Formula & Case & Functional & Remark & Lattice thermal conductivity reduction at room temperature [%] & Additional thermal resistivity at room temperature [m K/kW] \\
\hline
3C-SiC & substitutional lanthanum on the silicon site ($\mathrm{La_{Si}}$), neutral, 1 unpaired electron, 1e20 defects/cm³ & r2SCAN + T-matrix and Boltzmann transport & this method missed its lab check; leaves out scattering by the defect's spin or reorientation; may not be converged in the phonon mesh & 70 & 4.5 \\